Calculated properties

scalar-relativistic r2SCAN gives the isolated neutral Mn–Sn diatomic system (lowest electronic state found, head-on collision, vs. center-of-mass energy) (remark: not checked against measurements) a closest-approach distance at 1 eV of 1.953 Å, a closest-approach distance at 3 eV of 1.845 Å, a closest-approach distance at 10 eV of 1.638 Å, a closest-approach distance at 30 eV of 1.396 Å, a closest-approach distance at 100 eV of 1.111 Å and a closest-approach distance at 300 eV of 0.850 Å.
DFT-r2SCAN predicts that O at a vacancy trap on the Sc sublattice of intermetallic Al3Sc (space group Pm-3m) (O coordinated by 3 Al) (remark: not checked against measurements) has a binding energy of interstitial oxygen to the vacancy excluding ZPE (positive for attraction) of 0.25 eV and a binding energy Eb between the vacancy and the O interstitial (zero-point vibrations included, positive if binding is favourable) of 0.25 eV.
r2SCAN+rVV10 gives a 3-atom Rh cluster on bare C54-TiSi2(001) (lowest-energy configuration found, surface reaction allowed) (remark: this method missed its lab check; may include a change of the surface itself; it reacts with the surface, and a lower structure may well be missing; the thin slab distorts; the surface is metastable, as it has a lower form) a per-atom dissociation energy of the supported cluster into isolated adatoms of -0.52 eV.
r2SCAN+rVV10 gives one Mn atom on free-standing graphene with a divacancy whose 4 rim atoms are replaced by N and O in turn (remark: this method missed its lab check) an E_sheet + E_free atom − E_sheet+atom at the most stable site of 3.13 eV, an ETS (through-sheet penetration, free atom = 0) of -2.88 eV, an energy change on moving one Mn atom from the bulk to its most stable site of 0.33 eV, an energy relative to bulk Mn at the transition state for passing through of 0.57 eV, a most favourable site energy, adatom on the perfect sheet taken as zero of -2.71 eV and a saddle-point energy for permeation through the sheet, relative to an adatom on the pristine sheet of -2.47 eV.
DFT-r2SCAN gives Mo at the (10-13)[1-210] symmetric tilt grain boundary of hcp Ru (areal solute density 1/0.67 nm⁻²) (remark: this method missed its lab check) a solute binding energy at the most stable site relative to a substitutional site in bulk Ru, negative if bound of -0.27 eV.
transition-state theory on HSE06-D3(BJ)//r2SCAN+rVV10 predicts that the etch step (*O)3Si(CH3) + H2O(g) → (*O)2Si(CH3)(OH) + *OH (H2O breaking the Si-O back bond) on OH-terminated SiO2(101) (α-cristobalite, single silanols, 4.9 OH nm⁻²) (1.63 nm² supercell) (remark: r2SCAN+rVV10 missed its lab check on barriers) has a log10 of the elementary-step rate per free surface site in s⁻¹ from the gas at p = 1 Torr and T = 25 °C of -23.3, a log10 of the elementary-step rate per free surface site in s⁻¹ from the gas at p = 1 Torr and T = 250 °C of -12.5, a log10 of the elementary-step rate per free surface site in s⁻¹ from the gas at p = 1 Torr and T = 600 °C of -6.6, a log10 of the rate constant in s⁻¹ for reaction from the adsorbed state at 25 °C of -22.0, a log10 of the rate constant in s⁻¹ for reaction from the adsorbed state at 250 °C of -7.6 and a log10 of the rate constant in s⁻¹ for reaction from the adsorbed state at 600 °C of 0.0.
DD-PBE0 predicts that interstitial H in amorphous In-Ga oxide (In:Ga = 1:1) (mean over sites) (remark: a learned potential made the glass; not checked against measurements) has a (+1/-1) CTL below the CBM (hydridic H only at charge -1) of -0.56 eV.
ωB97M-V//r2SCAN+rVV10 gives the reaction Al* + SiCl4(g) → [1 Si in Al's place, with 1 Cl adsorbed]* + AlCl3(g) at a top Al atom (originally bonded to 3 O) on clean (0001) facet of α-Al2O3 (surface unit cell of 1.37 nm²) (remark: not checked against measurements) a reaction energy for the conversion step of -1.83 eV.
HSE06-D3(BJ)//r2SCAN+rVV10 gives the etch reaction HfF4(s) + CF3COOH(g) → HfF3(CF3COO)(g) + HF(g) of bulk HfF4 (space group C2/c) (remark: only r2SCAN+rVV10 has a lab check's verdict) an overall ΔE per removed atom of 2.64 eV.
HSE06 on r2SCAN geometries predicts that an O atom (bonded to 3 In and 1 Ga at 2.09 to 2.29 Å) in In-Ga-Zn oxide (amorphous, 2:2:1 metal atomic ratio) (quenched, defect-free, sample ID 5) (remark: such values missed their lab check; a learned potential made the glass) has a C_Q (e²qQ/h) of ¹⁷O of -2.23 MHz.
TASK on r2SCAN+rVV10 geometries predicts that a zero-bias MIM junction of FE HfO2(001) (Pca2_1) with Pd(111) on both sides (single-domain slab with 8 cation planes, fcc palladium strained to fit it, atomically abrupt interfaces, polarization measured from the cubic fluorite structure) (remark: the same calculation in r2SCAN+rVV10 missed its lab check; the electrode is strained by up to 5.3%; an electrode reconstructed; includes any change in the interface's bonding) has a ΔφBn on switching P from pointing toward the electrode to pointing away from it of -0.45 eV.
ωB97X-D3(BJ) predicts that gaseous OsCl4 (name: osmium tetrachloride) (remark: a ground state's spin is unsure) has a Hirshfeld charge of the osmium atom of 0.47 e, a Hirshfeld partial charge on each chlorine atom of -0.12 e, an Os Hirshfeld spin population of 2.85 and a Hirshfeld spin population per Cl atom of 0.29.
DFT-r2SCAN predicts that Ru solute at a Σ27 [1-10](115) symmetric tilt GB in FCC Cu (on the most open Cu site of the GB, 1 solute/1.00 nm²) (remark: this method missed its lab check) has an E_seg vs. substitutional solute in bulk Cu (E_seg < 0: segregation favored) of -0.19 eV.
ωB97M-V//ωB97X-D3(BJ) predicts that the loss of NCO from TiCl3(NCO) to give TiCl3 in the gas phase (remark: not checked against measurements) has a 0 K bond dissociation energy of 3.75 eV.
r2SCAN with spin–orbit coupling + Boltzmann transport with a constant mean free path predicts that LuPtSn (space group P-62m) (r2SCAN structure) (remark: not checked against measurements) has an orbital MR (B ⊥ I, Bλ = 100 T nm, three-axis average) of 0.43 %, an orbital MR (B ⊥ I, Bλ = 1000 T nm, three-axis average) of 15 %, an orbital LMR at B × MFP = 100 T nm (mean of three axes) of 0.14 % and an orbital LMR at B × MFP = 1000 T nm (mean of three axes) of 4.0 %.
ωB97M-V//PBE0-D3(BJ) gives the gas-phase reaction BH2(NHtBu) → BH2(NH2) + Me2C=CH2 (remark: not checked against measurements) a ΔH‡_298K for a single step of 333.2 kJ mol⁻¹, a one-step Gibbs energy of the transition state relative to the reactants at 298 K and 1 bar of 326 kJ mol⁻¹, a one-step Gibbs energy of the transition state relative to the reactants at 500 K and 1 bar of 321 kJ mol⁻¹ and a one-step Gibbs energy of the transition state relative to the reactants at 700 K and 1 bar of 315 kJ mol⁻¹.
LAK ΔSCF on r2SCAN geometries predicts that an O atom (neighbours Ga at 1.82 Å (which has 4 O), In at 2.05 Å (5 O), In at 2.22 Å (7 O); 2.52 Å from the defect) at an O vacancy holding two H (charge 0; as two H on metals; the missing O was bonded to 1 In and 2 Ga; nearest metals Ga at 1.8 Å, In at 2.2 Å, Ga at 2.5 Å, Ga at 2.9 Å and Ga at 3.5 Å) in a-In-Ga-O (cation ratio In:Ga = 3:1) (remark: not checked against measurements; a learned potential made the glass) has an O 1s XPS binding energy shift vs. the mean over O atoms in the defect-free film of -0.22 eV.
r2SCAN+rVV10 gives a Ga atom (bonded to 3 C, and to O of the surface) of intact adsorbed GaEt3 on amorphous InGaZnO4 with a surface OH density of 6.9 nm⁻² (adsorbate coverage of 0.86 per nm²) (remark: one small patch, and a learned potential made the glass; the surface is metastable, as it has a lower form) a d_min(Ga–C) of 1.99 Å, a maximum Ga–C bond length of 2.01 Å, a Ga–O bond length to the surface of 2.07 Å and a height z (z = 0 at the top heavy atom of the adsorbate-free surface) of 1.7 Å.
DFT-r2SCAN predicts that an O atom (bonded to 2 Ga and 1 Zn at 1.81 to 1.95 Å) in In-Ga-Zn oxide (amorphous, 4:1:1 metal atomic ratio) (quenched, defect-free, sample ID 2) (remark: such values missed their lab check; a learned potential made the glass) has a C_Q (e²qQ/h) of ¹⁷O of 5.36 MHz and a quadrupolar asymmetry parameter ηQ of 0.12.
scalar-relativistic r2SCAN gives an isolated pair of neutral Br and Pt atoms (lowest electronic state found, head-on collision, by centre-of-mass energy) (remark: not checked against measurements; lacks spin-orbit coupling, which matters here) a closest-approach distance at 1 eV of 1.790 Å, a closest-approach distance at 3 eV of 1.726 Å, a closest-approach distance at 10 eV of 1.592 Å, a closest-approach distance at 30 eV of 1.406 Å and a closest-approach distance at 100 eV of 1.163 Å.
PBEsol + transition-state theory with r2SCAN vibrations gives a missing Y atom in YSi (yttrium silicide) (space group Cmcm) (remark: the same calculation in r2SCAN missed its lab check on diffusion in compounds; a lower path may exist) a log10(D_defect,b / cm² s⁻¹) at 300 °C of -23.9.
optB88-vdW//rev-vdW-DF2 gives Rh(CH2CHCH)(CO)2 adsorbed on Rh(211) (remark: the same calculation in rev-vdW-DF2 missed its lab check) a formation energy ΔEf with respect to solid rhodium and gaseous CH4, H2O and H2 of 3.69 eV.
r2SCAN-D4//ωB97X-D3(BJ) gives the ionizing electron–TiCl4(OH2) collision producing TiCl4 + H2O⁺ + 2e in the gas phase (remark: not checked against measurements) a thermodynamic threshold (T = 0 K) of 12.68 eV.
PBEsol on r2SCAN geometries predicts that tungsten in place of an tantalum atom in amorphous Ta75Si25 (averaged over sites) (remark: not checked against measurements; a learned potential made the glass; sites were chosen for an easy hop of the host's atom) has a dopant–vacancy pair binding energy, adjacent Ta vacancy, positive if attractive of -0.12 eV, an energy barrier for hopping into an adjacent Ta vacancy of 0.84 eV and a vacancy-assisted diffusion activation energy measured from the Ta self-diffusion value (difference of migration barriers, less the binding to the vacancy) of 0.56 eV.
optB88-vdW//r2SCAN+rVV10 predicts that the reaction Mo(PhEt)2 → C16H19Mo* + H* (by C-H scission; Mo(PhEt)2 = bis(ethylbenzene)molybdenum) at a full inhibitor layer of (dimethylamino)trimethylsilane (bound by SiMe3(NMe2) → SiC5H14N* + ½ H2; 2.0 per nm²), less one molecule per cell, on bare Mo(110) surface (1.54 nm² surface unit cell) (remark: not checked against measurements) has an activation energy Ea referenced to the adsorbed state of 0.17 eV.
scalar-relativistic ωB97M-V predicts that an isolated pair of neutral Sc and Xe atoms (lowest electronic state found, head-on collision, by centre-of-mass energy) (remark: not checked against measurements) has a closest-approach distance at 1000 eV of 0.613 Å and a closest-approach distance at 3000 eV of 0.4248 Å.
r2SCAN-D4//ωB97X-D3(BJ) gives the reaction HfCl4(C2H4)(g) + e⁻ → HfCl4⁻(g) + C2H4⁺(g) + e⁻ (remark: not checked against measurements) a thermodynamic threshold (T = 0 K) of 9.22 eV.
r2SCAN+rVV10 predicts that P42/nmc-phase ZrO2 with 3.12% Ge cation substitution and uncompensated vacancies on 3.12% of the O sites (fully relaxed Zr31GeO62 supercell, one special quasi-random structure) (remark: not checked against measurements) has a Hill bulk modulus, BH of 183 GPa and a shear modulus G (VRH) of 56 GPa.
r2SCAN-D4/SMD//B3LYP-D4 with 12 explicit outer waters gives [MoO3F2(H2O)]2- + HF = [MoO2F3(OH)]2- + H2O (aqueous) (remark: not checked against measurements, and ωB97M-V/SMD's mean absolute error on binding constants is 1.8 log units) a log_10 K (25 °C) of -0.5.
HISS gives H_i near the amorphous SiO2/amorphous InGaZnO4 interface, model 2 (1.5 Å from interface 1 in a-SiO2, bonded to 1 O for q = +1 and to 1 O for q = -1) (remark: one site in one model; shallow levels aren't counted; its depth differs with its charge) a thermodynamically stable charge state for all Fermi levels in the gap of amorphous InGaZnO4 of 1 e.
r2SCAN-D4//ωB97X-D3(BJ) gives the gas-phase dissociative electron attachment e⁻ + SiMe3(tBu) → SiMe2(tBu) + CH3⁻ (remark: not checked against measurements) a thermodynamic threshold (T = 0 K) of 3.74 eV.
PW6B95-D3(BJ)//ωB97X-D3(BJ) predicts that the gas-phase oxidative addition Rh(C2H4)(acac) + Si2H6 → Rh(C2H4)(SiH3)2(acac) (acac: acetylacetonate) (remark: the same calculation in ωB97M-V missed its lab check on activation energies) has a H(TS) − H(separated reactants) at 298 K on the singlet (S = 0) surface of -102.8 kJ mol⁻¹.